Simulation summary

Task: estimate the rev-vdW-DF2 result for CH<sub>3</sub>CHOH adsorbed on the Rh(111) surface.
Answer: minimum bond length from adsorbed-species carbon to surface rhodium 2.08 Å, minimum bond length from adsorbed-species oxygen to surface rhodium 2.23 Å, length of the longest C-H bond within the adsorbed species 1.11 Å, intramolecular C–C bond length of the adsorbed species 1.51 Å, length of the C–O bond in the adsorbed state 1.47 Å and length of the O–H bond in the adsorbed state 0.98 Å